DFT-HSE06 predicts that the (100) Sr2GaSbP surface (space group P21/m) (20.9 Å thick layer) (remark: doubtful: the cells may differ in a second way, such as a distortion that only some of them made, so their differences needn't come from the stated change) has an electron work function of 3.1 eV.
DFT-PBEsol gives the (110) ScPt2Si surface (space group Cmcm) (3.4 Å thick layer) an electron work function of 2.9 eV.
WC predicts that the (10-10) Ca3RhIn3Ge2 surface (space group P-62m) (6.3 Å thick layer) has an electron work function of 3.0 eV.
DFT (LDA) gives the (10-11) Ni3Sn2 surface (space group R-3m) (17.6 Å thick layer) an electron work function of 4.7 eV.